Calculated properties

DD-r2SCANH with spin-orbit coupling gives KPb2Cl5 [P21/c] (on the r2SCAN+rVV10 structure) (remark: it relaxed far from the starting structure) a calculated E<sub>g</sub> (direct) of 5.05 eV. Experimentally, it has a band gap of 4.79 eV (monoclinic).
HSE06 gives Sr<sub>2</sub>Si<sub>5</sub>N<sub>8</sub> [Pmn2<sub>1</sub>] a calculated E<sub>g</sub> (direct) of 4.53 eV. In experiments on it, the optical gap is 4.4 eV (approximate, reflection spectrum).